DFT results

[r²SCAN] Mg-Ni-Bi compound Mg4Ni5Bi4 in R3m: N_3d(EF) of Ni in states/(eV·Ni atom) = 0.60, N_6s(EF) of Bi in states/(eV·Bi atom) = 0.046, N_6p(EF) of Bi in states/(eV·Bi atom) = 0.48
[r²SCAN] Ag2Ga10Sn in Fmmm: N_4d(EF) of Ag in states/(eV·Ag atom) = 0.055, N_4s(EF) of Ga in states/(eV·Ga atom) = 0.094, N_4p(EF) of Ga in states/(eV·Ga atom) = 0.25, N_5s(EF) of Sn in states/(eV·Sn atom) = 0.081, N_5p(EF) of Sn in states/(eV·Sn atom) = 0.54
[r²SCAN] Mo-Ni-Rh compound Mo3NiRh4 in I4/mmm: N_4d(EF) of Mo in states/(eV·Mo atom) = 0.74, N_3d(EF) of Ni in states/(eV·Ni atom) = 1.01, N_4d(EF) of Rh in states/(eV·Rh atom) = 0.51
[r²SCAN] Sc-Zr-Rh compound Sc2ZrRh3 in P4/mmm: N_3d(EF) of Sc in states/(eV·Sc atom) = 0.42, N_4d(EF) of Zr in states/(eV·Zr atom) = 0.83, N_4d(EF) of Rh in states/(eV·Rh atom) = 0.53